DFT results

Crystal & Symmetry & Method & ΔE (vs. Pca21 phase) [meV/atom] \\
\hline
cubic HfO2 & Fm-3m & PET-OMat-S (machine-learned potential) & 59.75 \\